Computed values

With LDA, we obtain for tetragonal SrPb$_{2}$SnO (#123) (remark: doubtful) a density of electronic states g(E) within roughly 0.2 eV on either side of the Fermi level of 0.195 states/eV per atom.
With WC, we obtain for rhombohedral SrZn$_{2}$Ga (#166) a density of electronic states g(E) within roughly 0.2 eV on either side of the Fermi level of 0.522 states/eV per atom and an average electron speed at the Fermi level of 6.135 10⁵ m/s.
Calculations on Cu3Au-type Pt$_{3}$Cd (+1.6% biaxial strain in (001), no Poisson relaxation) with HSE06 yield a density of electronic states g(E) within roughly 0.2 eV on either side of the Fermi level of 0.760 states/eV per atom, an average electron speed at the Fermi level of 5.198 10⁵ m/s, an energy relative to the unstrained structure of 10.82 meV atom⁻¹ and an average in-plane normal stress (+ tensile, − compressive) of 6.374 GPa.
Calculations on Nb5Hf (C2/m) (-1.5% uniaxial strain along [100], other dimensions held) with WC yield a density of electronic states g(E) within roughly 0.2 eV on either side of the Fermi level of 1.483 states/eV per atom.
Calculations on Ti2MoZn3 (P4/mmm) with r2SCAN yield a density of electronic states g(E) within roughly 0.2 eV on either side of the Fermi level of 0.767 states/eV per atom, an orientationally averaged unscreened plasma frequency of 4.622 eV, a Drude ħω_p (ab-plane component) of 5.188 eV, a c-axis Drude plasma frequency of 3.203 eV, a mean ρ$_{0}$ × λ over crystal directions of 10.33 10⁻¹⁶ Ω m² and a product of resistivity and electron mean free path in the ab plane of 8.399 10⁻¹⁶ Ω m².
Calculations on orthorhombic NiAu$_{2}$CuSn$_{2}$ (#71) with LDA yield a density of electronic states g(E) within roughly 0.2 eV on either side of the Fermi level of 0.443 states/eV per atom.
Calculations on YC (R-3m) (on the lattice of YB) with r2SCAN+rVV10 yield a density of electronic states g(E) within roughly 0.2 eV on either side of the Fermi level of 0.480 states/eV per atom and an average electron speed at the Fermi level of 4.357 10⁵ m/s.
Calculations on cubic ZrNbMoIr (#216) with TM yield a density of electronic states g(E) within roughly 0.2 eV on either side of the Fermi level of 0.429 states/eV per atom and an average electron speed at the Fermi level of 3.638 10⁵ m/s.
With PBEsol, we obtain for YPt6B2 (P6/mmm) a density of electronic states g(E) within roughly 0.2 eV on either side of the Fermi level of 0.290 states/eV per atom, a Hill shear modulus of 53.99 GPa, an isotropic Young's modulus in the Voigt–Reuss–Hill (VRH) scheme of 148.7 GPa, a C11 of 312.2 GPa, a C12 of 153.8 GPa and a C13 of 113.8 GPa.
With HSE06, we obtain for trigonal GaAl$_{2}$PBi$_{2}$ (#156) (at the lattice parameters of GaAl$_{2}$PSb$_{2}$) a density of electronic states g(E) within roughly 0.2 eV on either side of the Fermi level of 0.039 states/eV per atom.
With WC, we obtain for cubic Laves phase NbCr$_{2}$ (+2.4% uniaxial strain parallel to [110]) a density of electronic states g(E) within roughly 0.2 eV on either side of the Fermi level of 1.157 states/eV per atom.
With r2SCAN, we obtain for tetragonal SrYSi (#129) (at the lattice parameters of SrYGa) a density of electronic states g(E) within roughly 0.2 eV on either side of the Fermi level of 0.810 states/eV per atom, an orientationally averaged unscreened plasma frequency of 2.841 eV, a Drude ħω_p (ab-plane component) of 2.865 eV, a c-axis Drude plasma frequency of 2.793 eV, a mean ρ$_{0}$ × λ over crystal directions of 22.93 10⁻¹⁶ Ω m² and a product of resistivity and electron mean free path in the ab plane of 21.56 10⁻¹⁶ Ω m².
Calculations on Ti2TaC2 (C2/c) with r2SCAN+SOC yield a density of electronic states g(E) within roughly 0.2 eV on either side of the Fermi level of 0.430 states/eV per atom.
With HSE06, we obtain for MnRh2Al3 (P4/mmm) (+3% biaxial strain in the (110) plane, other dimensions held) a density of electronic states g(E) within roughly 0.2 eV on either side of the Fermi level of 0.301 states/eV per atom.
With PBEsol, we obtain for tetragonal Sr$_{2}$Cu$_{2}$CdO$_{2}$S$_{2}$ (#139) (at the lattice parameters of Sr$_{2}$Cu$_{2}$ZnO$_{2}$S$_{2}$) a density of electronic states g(E) within roughly 0.2 eV on either side of the Fermi level of 0.064 states/eV per atom.
Calculations on hexagonal ScAgSi (#187) with vdW-DF3-opt1 yield a density of electronic states g(E) within roughly 0.2 eV on either side of the Fermi level of 0.494 states/eV per atom and an average electron speed at the Fermi level of 4.846 10⁵ m/s.
With PBEsol, we obtain for TaPt3 (Pm-3m) a density of electronic states g(E) within roughly 0.2 eV on either side of the Fermi level of 1.257 states/eV per atom, an average electron speed at the Fermi level of 2.572 10⁵ m/s, a Hill shear modulus of 81.48 GPa, an isotropic Young's modulus in the Voigt–Reuss–Hill (VRH) scheme of 223.5 GPa, a C11 of 402.2 GPa and a C12 of 233.9 GPa.
With LDA, we obtain for hexagonal molybdenum phosphide (+1.6% uniaxial strain parallel to [1-100]) a density of electronic states g(E) within roughly 0.2 eV on either side of the Fermi level of 0.426 states/eV per atom, an average electron speed at the Fermi level of 5.813 10⁵ m/s, an energy relative to the unstrained structure of 3.403 meV atom⁻¹ and an axial stress under uniaxial loading (tensile positive) of 4.740 GPa.
Calculations on rhombohedral Nb$_{2}$B (#166) with PBEsol yield a density of electronic states g(E) within roughly 0.2 eV on either side of the Fermi level of 1.028 states/eV per atom.
With vdW-DF-C09, we obtain for rhombohedral BaTiP$_{2}$ (#166) (at the lattice parameters of BaZrP$_{2}$) a density of electronic states g(E) within roughly 0.2 eV on either side of the Fermi level of 0.276 states/eV per atom and an average electron speed at the Fermi level of 4.658 10⁵ m/s.
With r2SCAN, we obtain for VRuPtAu (Pmmm) (remark: doubtful) a density of electronic states g(E) within roughly 0.2 eV on either side of the Fermi level of 0.754 states/eV per atom, an average electron speed at the Fermi level of 3.287 10⁵ m/s, a spin polarisation near the Fermi level of 72.85 % and a maximum local spin moment of 1.679 μ_B.
Calculations on 3R-tantalum diselenide (under +4.5% shear between [1-100] and [11-20]) with rev-vdW-DF2 yield a density of electronic states g(E) within roughly 0.2 eV on either side of the Fermi level of 0.806 states/eV per atom, an average electron speed at the Fermi level of 2.605 10⁵ m/s, an energy relative to the unstrained structure of 7.693 meV atom⁻¹ and a shearing stress of 2.398 GPa.
Calculations on tetragonal Zr$_{4}$W (#87) (at the lattice parameters of Ta$_{4}$W) with vdW-DF3-opt1 yield a density of electronic states g(E) within roughly 0.2 eV on either side of the Fermi level of 1.121 states/eV per atom.
With r2SCAN-L, we obtain for Mg2Cu3S4Te (R3m) (-3% uniaxial strain along [0001]) a density of electronic states g(E) within roughly 0.2 eV on either side of the Fermi level of 0.746 states/eV per atom.
With r2SCAN+SOC, we obtain for MgZr3N (Pmmm) a density of electronic states g(E) within roughly 0.2 eV on either side of the Fermi level of 0.499 states/eV per atom.
Calculations on HgInPTe (R3m) with LDA yield a density of electronic states g(E) within roughly 0.2 eV on either side of the Fermi level of 0.041 states/eV per atom.
With LDA, we obtain for orthorhombic Al$_{2}$Se$_{2}$Te (#71) (remark: doubtful) a density of electronic states g(E) within roughly 0.2 eV on either side of the Fermi level of 0.246 states/eV per atom.
With r2SCAN+rVV10, we obtain for orthorhombic MoNi$_{3}$ (#47) (at the lattice parameters of MoPt$_{3}$) a density of electronic states g(E) within roughly 0.2 eV on either side of the Fermi level of 1.391 states/eV per atom and an average electron speed at the Fermi level of 2.460 10⁵ m/s.
Calculations on tetragonal Co$_{2}$HfSi$_{2}$ (#139) (at 2 GPa) with WC yield a density of electronic states g(E) within roughly 0.2 eV on either side of the Fermi level of 0.497 states/eV per atom.
With PBEsol, we obtain for L12 TiPt$_{3}$ (#221) (at 4 GPa) a density of electronic states g(E) within roughly 0.2 eV on either side of the Fermi level of 0.421 states/eV per atom and an average electron speed at the Fermi level of 2.631 10⁵ m/s.
With MS-B86bl, we obtain for orthorhombic ordered Al$_{0.5}$In$_{0.5}$Sc (#47) a density of electronic states g(E) within roughly 0.2 eV on either side of the Fermi level of 0.834 states/eV per atom and an average electron speed at the Fermi level of 2.906 10⁵ m/s.
Calculations on trigonal Fe$_{2}$In$_{3}$ (#164) with MS-PBEl yield a density of electronic states g(E) within roughly 0.2 eV on either side of the Fermi level of 0.452 states/eV per atom, a spin polarisation near the Fermi level of -47.07 % and a maximum local spin moment of 2.484 μ_B.